## α-Ge, vacancy–Bi complex (Va_Ge–Bi_Ge), at the measured lattice, charge 0, spin 1/2, about Cs symmetry, nucleus: Ge with 4 Ge at 2.45 to 2.48 Å, 2.48 Å from the atom with the most spin, mean of 2 alike
HSE06 results
remark: probably depends on the cell's size; sensitive to the k-mesh; rough, as it's sensitive to the k-mesh; the isotropic part lacks core polarization
isotropic ⁷³Ge hyperfine coupling a: -6.27 MHz
axial ⁷³Ge hyperfine coupling b (A∥ = a + 2b): -2.74 MHz